Computed values

Q: What does harmonic transition-state theory on rev-vdW-DF2 give for the surface reaction SiCl3CH2CHCH2_ads → SiCl2CH2CHCH2_ads + Cl_ads on CoSi(100), Co/Si termination (remark: this method missed its lab check on barriers; an adsorbed state has a lower form, perhaps behind a barrier; DFT didn't follow the whole path)?
A: The log₁₀ of the forward rate constant k_f (s⁻¹) at 200 °C is 9.6, the log₁₀ of the forward rate constant k_f (s⁻¹) at 300 °C is 10.0 and the log₁₀ of the forward rate constant k_f (s⁻¹) at 400 °C is 10.3.

Q: What does harmonic transition-state theory on r²SCAN+rVV10//rev-vdW-DF2 give for the elementary step AlH(CH3)2* → AlH(CH3)* + CH3* on Al-terminated γ-phase TiAl(110) (remark: the same calculation in rev-vdW-DF2 missed its lab check on barriers; only an estimate, as no saddle converged; the slab's lower magnetic state isn't used)?
A: The log₁₀ of the forward rate constant k_f (s⁻¹) at 200 °C is 9.1, the log₁₀ of the forward rate constant k_f (s⁻¹) at 300 °C is 9.7, the log₁₀ of the forward rate constant k_f (s⁻¹) at 400 °C is 10.2, the log10(k_rev/s⁻¹) at 300 °C, per site at unit coverages is 10.0 and the log10 of the reaction probability per incident gas molecule at 300 °C is 0.0.

Q: What does harmonic transition-state theory on rev-vdW-DF2 give for the surface reaction CHCHCO_ads → CHCHC_ads + O_ads on single-crystal Rh(211) (remark: this method missed its lab check on barriers)?
A: The log₁₀ of the forward rate constant k_f (s⁻¹) at 200 °C is 3.8, the log₁₀ of the forward rate constant k_f (s⁻¹) at 300 °C is 5.4, the log₁₀ of the forward rate constant k_f (s⁻¹) at 400 °C is 6.5 and the log10(k_rev/s⁻¹) at 300 °C, per site at unit coverages is 0.9.

Task: estimate the harmonic transition-state theory on rev-vdW-DF2 result for cyclo[C(CH(CH3)2)CH2CH2C(CH3)CHCH](ads) → cyclo[C(CH(CH3)2)CHCH2C(CH3)CHCH](ads) + H(ads) on Ru(0001) (remark: this method missed its lab check on barriers).
Answer: log₁₀ of the forward rate constant k_f (s⁻¹) at 200 °C 10.4, log₁₀ of the forward rate constant k_f (s⁻¹) at 300 °C 11.0, log₁₀ of the forward rate constant k_f (s⁻¹) at 400 °C 11.4, log10(k_rev/s⁻¹) at 300 °C, per site at unit coverages 2.7 and log10 of the reaction probability per incident gas molecule at 300 °C 0.0

Q: What does harmonic transition-state theory on optB88-vdW//rev-vdW-DF2 give for RuCl2* → RuCl* + Cl* on Ru/Si-terminated RuSi(110) with the CsCl structure (remark: the same calculation in rev-vdW-DF2 missed its lab check on barriers)?
A: The log₁₀ of the forward rate constant k_f (s⁻¹) at 200 °C is 3.7, the log₁₀ of the forward rate constant k_f (s⁻¹) at 300 °C is 5.4, the log₁₀ of the forward rate constant k_f (s⁻¹) at 400 °C is 6.6 and the log10(k_rev/s⁻¹) at 300 °C, per site at unit coverages is 9.1.

Q: What does harmonic transition-state theory on rev-vdW-DF2 give for I loss from SiF3I* to give SiF3* and I* on Si-terminated C49-TiSi2(021) (a axis shortest, b axis longest) (remark: this method missed its lab check on barriers)?
A: The log₁₀ of the forward rate constant k_f (s⁻¹) at 200 °C is 9.4, the log₁₀ of the forward rate constant k_f (s⁻¹) at 300 °C is 9.9, the log₁₀ of the forward rate constant k_f (s⁻¹) at 400 °C is 10.2, the log10(k_rev/s⁻¹) at 300 °C, per site at unit coverages is -2.6 and the log10 of the reaction probability per incident gas molecule at 300 °C is -4.1.

Q: What does harmonic transition-state theory on r²SCAN+rVV10//rev-vdW-DF2 give for the elementary step CH3Cl* → CH3* + Cl* on the Si-terminated (011) surface of IrSi (axes b < a < c) (remark: the same calculation in rev-vdW-DF2 missed its lab check on barriers)?
A: The log₁₀ of the forward rate constant k_f (s⁻¹) at 200 °C is 5.1, the log₁₀ of the forward rate constant k_f (s⁻¹) at 300 °C is 6.3, the log₁₀ of the forward rate constant k_f (s⁻¹) at 400 °C is 7.3, the log10(k_rev/s⁻¹) at 300 °C, per site at unit coverages is -12.9 and the log10 of the reaction probability per incident gas molecule at 300 °C is -3.6.

Q: What does harmonic transition-state theory on optB88-vdW//rev-vdW-DF2 give for cleavage of iodine from surface-bound MoI2, with MoI and I both staying adsorbed, on Mo3Si(110) terminated by silicon (remark: the same calculation in rev-vdW-DF2 missed its lab check on barriers)?
A: The log₁₀ of the forward rate constant k_f (s⁻¹) at 200 °C is 7.7, the log₁₀ of the forward rate constant k_f (s⁻¹) at 300 °C is 8.6, the log₁₀ of the forward rate constant k_f (s⁻¹) at 400 °C is 9.2 and the log10(k_rev/s⁻¹) at 300 °C, per site at unit coverages is 12.1.

Q: What does harmonic transition-state theory on optB88-vdW//rev-vdW-DF2 give for cyclo[C(CHCH2)CHCHCHCH](ads) + O(ads) → cyclo[C(CHCH)CHCHCHCH](ads) + OH(ads) on Ni(111) (remark: the same calculation in rev-vdW-DF2 missed its lab check on barriers)?
A: The log10 of the forward rate constant in s⁻¹ at 200 °C, per site at unit coverages is 0.8, the log10 of the forward rate constant in s⁻¹ at 300 °C, per site at unit coverages is 2.9, the log10 of the forward rate constant in s⁻¹ at 400 °C, per site at unit coverages is 4.5 and the log10(k_rev/s⁻¹) at 300 °C, per site at unit coverages is 4.8.

Q: What does harmonic transition-state theory on RPBE//rev-vdW-DF2 give for the reaction H2O* → OH* + H* on Si-terminated tetragonal WSi2(112)?
A: The log₁₀ of the forward rate constant k_f (s⁻¹) at 200 °C is 8.5, the log₁₀ of the forward rate constant k_f (s⁻¹) at 300 °C is 9.1, the log₁₀ of the forward rate constant k_f (s⁻¹) at 400 °C is 9.5, the log10(k_rev/s⁻¹) at 300 °C, per site at unit coverages is -4.4 and the log10 of the reaction probability per incident gas molecule at 300 °C is -5.4.

Q: What does harmonic transition-state theory on optB88-vdW//rev-vdW-DF2 give for the splitting of an adsorbed N2 molecule into 2 N adatoms on W(110) (remark: the same calculation in rev-vdW-DF2 missed its lab check on barriers)?
A: The log₁₀ of the forward rate constant k_f (s⁻¹) at 200 °C is 10.3, the log₁₀ of the forward rate constant k_f (s⁻¹) at 300 °C is 10.8, the log₁₀ of the forward rate constant k_f (s⁻¹) at 400 °C is 11.2, the log10(k_rev/s⁻¹) at 300 °C, per site at unit coverages is -8.8 and the log10 of the reaction probability per incident gas molecule at 300 °C is 0.0.

Task: estimate the harmonic transition-state theory on RPBE//rev-vdW-DF2 result for the reaction Mo(N(CH3)2)4* → Mo(N(CH3)2)3* + N(CH3)2* on Mo(111).
Answer: log₁₀ of the forward rate constant k_f (s⁻¹) at 200 °C 12.9, log₁₀ of the forward rate constant k_f (s⁻¹) at 300 °C 12.9, log₁₀ of the forward rate constant k_f (s⁻¹) at 400 °C 12.8, log10(k_rev/s⁻¹) at 300 °C, per site at unit coverages -17.1 and log10 of the reaction probability per incident gas molecule at 300 °C -5.5

Q: What does harmonic transition-state theory on optB88-vdW//rev-vdW-DF2 give for cleavage of hydrogen from surface-bound CH3CH2CH2, with CH3CHCH2 and H both staying adsorbed, on NiSi2(111) terminated by silicon (remark: the same calculation in rev-vdW-DF2 missed its lab check on barriers)?
A: The log₁₀ of the forward rate constant k_f (s⁻¹) at 200 °C is -2.1, the log₁₀ of the forward rate constant k_f (s⁻¹) at 300 °C is 0.5, the log₁₀ of the forward rate constant k_f (s⁻¹) at 400 °C is 2.4 and the log10(k_rev/s⁻¹) at 300 °C, per site at unit coverages is 4.9.

Task: estimate the harmonic transition-state theory on RPBE//rev-vdW-DF2 result for the dissociation of Al(N(CH3)2)Cl* into Al(N(CH3)2)* and Cl* on Al/Sc-terminated Al3Sc(111).
Answer: log₁₀ of the forward rate constant k_f (s⁻¹) at 200 °C 11.2, log₁₀ of the forward rate constant k_f (s⁻¹) at 300 °C 11.7, log₁₀ of the forward rate constant k_f (s⁻¹) at 400 °C 12.0 and log10(k_rev/s⁻¹) at 300 °C, per site at unit coverages 10.9

Task: estimate the harmonic transition-state theory on optB88-vdW//rev-vdW-DF2 result for the elementary step H2O* + * → OH* + H* on θ-CuAl2(001) with Al termination (remark: the same calculation in rev-vdW-DF2 missed its lab check on barriers).
Answer: log₁₀ of the forward rate constant k_f (s⁻¹) at 200 °C 11.1, log₁₀ of the forward rate constant k_f (s⁻¹) at 300 °C 11.3, log₁₀ of the forward rate constant k_f (s⁻¹) at 400 °C 11.5, log10(k_rev/s⁻¹) at 300 °C, per site at unit coverages 1.1 and log10 of the reaction probability per incident gas molecule at 300 °C -0.1

Q: What does harmonic transition-state theory on r²SCAN+rVV10//rev-vdW-DF2 give for Co(CH3N(CH3)CH2CHN(CH3)CH3)* → Co* + CH3N(CH3)CH2CHN(CH3)CH3* on the Si-terminated CoSi2(111) surface (remark: the same calculation in rev-vdW-DF2 missed its lab check on barriers)?
A: The log₁₀ of the forward rate constant k_f (s⁻¹) at 200 °C is 5.9, the log₁₀ of the forward rate constant k_f (s⁻¹) at 300 °C is 7.3, the log₁₀ of the forward rate constant k_f (s⁻¹) at 400 °C is 8.3 and the log10(k_rev/s⁻¹) at 300 °C, per site at unit coverages is 7.1.

Q: What does harmonic transition-state theory on RPBE//rev-vdW-DF2 give for the reaction CH3C(O)CC(CH2)O* + O* → CH3C(O)CC(CH)O* + OH* on Ir(211)?
A: The log10 of the forward rate constant in s⁻¹ at 200 °C, per site at unit coverages is -3.8, the log10 of the forward rate constant in s⁻¹ at 300 °C, per site at unit coverages is -0.9, the log10 of the forward rate constant in s⁻¹ at 400 °C, per site at unit coverages is 1.1 and the log10(k_rev/s⁻¹) at 300 °C, per site at unit coverages is 0.5.

Task: estimate the harmonic transition-state theory on r²SCAN+rVV10//rev-vdW-DF2 result for the surface reaction Al(CH3CH(CH2)CH3)2(ads) + TiBr4(ads) → Al(CH3CH(CH2)CH3)2Br(ads) + TiBr3(ads) on Al-terminated Al3Ti(110) (remark: the same calculation in rev-vdW-DF2 missed its lab check on barriers; may include the slab's own magnetism; the program warned about an electronic state; close to its periodic image, so may depend on the cell's size; further bonds break past the saddle).
Answer: log10 of the forward rate constant in s⁻¹ at 200 °C, per site at unit coverages 6.3, log10 of the forward rate constant in s⁻¹ at 300 °C, per site at unit coverages 7.3, log10 of the forward rate constant in s⁻¹ at 400 °C, per site at unit coverages 8.0 and log10(k_rev/s⁻¹) at 300 °C, per site at unit coverages 8.7

Task: estimate the harmonic transition-state theory on RPBE//rev-vdW-DF2 result for the reaction Ta(N(CH3)2)(NH3)* → Ta(HN(CH3)2)(NH2)* on N-terminated ε-TaN(10-11).
Answer: log₁₀ of the forward rate constant k_f (s⁻¹) at 200 °C 4.2, log₁₀ of the forward rate constant k_f (s⁻¹) at 300 °C 5.6, log₁₀ of the forward rate constant k_f (s⁻¹) at 400 °C 6.6 and base-10 logarithm of the reverse reaction rate constant in s⁻¹ at 300 °C 4.7

Q: What does harmonic transition-state theory on rev-vdW-DF2 give for the reaction Pt(CH3)2(cod)* → Pt(CH3)2* + cod* on Si-terminated PtSi(011) (axes b < a < c) (cod: 1,5-cyclooctadiene) (remark: this method missed its lab check on barriers; it probably has a faster way to split; DFT didn't follow the whole path; the saddle is mainly another motion than the bond's breaking)?
A: The log₁₀ of the forward rate constant k_f (s⁻¹) at 200 °C is 3.6, the log₁₀ of the forward rate constant k_f (s⁻¹) at 300 °C is 5.5, the log₁₀ of the forward rate constant k_f (s⁻¹) at 400 °C is 6.8 and the log10 of the reaction probability per incident gas molecule at 300 °C is 0.0.

Q: What does harmonic transition-state theory on rev-vdW-DF2 give for the reaction MoO(NH)(OH)* → MoO(OH)N* + H* on Mo/N-terminated β-Mo2N(001) (remark: this method missed its lab check on barriers)?
A: The log₁₀ of the forward rate constant k_f (s⁻¹) at 200 °C is 4.7, the log₁₀ of the forward rate constant k_f (s⁻¹) at 300 °C is 6.2, the log₁₀ of the forward rate constant k_f (s⁻¹) at 400 °C is 7.2 and the log10(k_rev/s⁻¹) at 300 °C, per site at unit coverages is 2.7.

Task: estimate the harmonic transition-state theory on RPBE//rev-vdW-DF2 result for the reaction CH3CH* → CH3C* + H* on Ni/Si-terminated NiSi(111).
Answer: log₁₀ of the forward rate constant k_f (s⁻¹) at 200 °C 2.8, log₁₀ of the forward rate constant k_f (s⁻¹) at 300 °C 4.7, log₁₀ of the forward rate constant k_f (s⁻¹) at 400 °C 6.0 and log10(k_rev/s⁻¹) at 300 °C, per site at unit coverages 4.2

Q: What does harmonic transition-state theory on RPBE//rev-vdW-DF2 give for cleavage of fluorine from surface-bound SiH2F, with SiH2 and F both staying adsorbed, on Mo5Si3(110) terminated by silicon?
A: The log₁₀ of the forward rate constant k_f (s⁻¹) at 200 °C is -0.8, the log₁₀ of the forward rate constant k_f (s⁻¹) at 300 °C is 1.5, the log₁₀ of the forward rate constant k_f (s⁻¹) at 400 °C is 3.2 and the log10(k_rev/s⁻¹) at 300 °C, per site at unit coverages is 5.9.

Task: estimate the harmonic transition-state theory on RPBE//rev-vdW-DF2 result for isomerization of the cyclic adsorbate cyclo[C(CH)CCHCHCH]* to ring-opened CHCCHCHCHC* on Pt(111).
Answer: log₁₀ of the forward rate constant k_f (s⁻¹) at 200 °C 3.6, log₁₀ of the forward rate constant k_f (s⁻¹) at 300 °C 5.4, log₁₀ of the forward rate constant k_f (s⁻¹) at 400 °C 6.6 and base-10 logarithm of the reverse reaction rate constant in s⁻¹ at 300 °C -0.9